cubic AsBr3Ca3 [Pm-3m] by DFT-r2SCAN => G_H 25.50 GPa, polycrystalline Young's modulus (Hill) 62.54 GPa, elastic stiffness coefficient c11 89.75 GPa, elastic stiffness coefficient c12 12.25 GPa, elastic stiffness coefficient c44 19.15 GPa, Poisson's ratio ν_H in the Hill approximation 0.226
cubic CsKSe(110) slab [F-43m], 11.3-Å-thick slab by revTPSS (remark: doubtful: it includes the strain energy of another functional's geometry) => surface energy 0.15 J/m2
tetragonal Cu2Sc [I4/mmm], Cu-site Pt, 1 of 18 replaced by DFT-r2SCAN => D(E) averaged from about 0.4 eV below to about 0.4 eV above E_F 0.381 states/eV per atom
trigonal C3GeSi4 [P3m1] by rSCAN => D(E) averaged from about 0.4 eV below to about 0.4 eV above E_F 0.199 states/eV per atom
NiAs-type MgTe(10-10) slab [P63/mmc], 18.1-Å-thick slab by DFT-HSE06 => electron affinity (EA) 4.29 eV
rhombohedral Li3NbS3Te [R3m] by DFT-PBE => formation energy per atom -1.07 eV/atom
monoclinic AlBGaInSb4 [Cm] by DFT-PBEsol => D(E) averaged from about 0.4 eV below to about 0.4 eV above E_F 0.127 states/eV per atom
rhombohedral Cu3Ni(11-20) slab [R-3m], 7.5-Å-thick slab by DFT-PBE (remark: doubtful: it includes the strain energy of another functional's geometry) => surface energy 2.14 J/m2
trigonal BGaP2(11-20) slab [P3m1], 5.3-Å-thick slab by PET-MAD-S 1.6 (machine-learned potential) => surface energy 0.80 J/m2
S4SnZr, atomically thin sheet by DFT-PBEsol => E_vac − E_VBM 6.50 eV
cubic AsGa4Sb3 [P-43m] by DFT-r2SCAN (remark: doubtful: it includes the strain energy of another functional's geometry) => enthalpy of mixing ΔH_mix from the F-43m end members GaSb and GaAs 25.45 meV per atom
Co2Fe3, (0001)-oriented film, ~8 Å thick ({111} of the parent cubic lattice), outermost Co replaced by Mn by DFT-PBE => average nearest-neighbor distance ⟨d_NN⟩ 2.420 Å, thickness between the outermost atoms 7.571 Å, substituent–host nearest-neighbor distance in the film 2.550 Å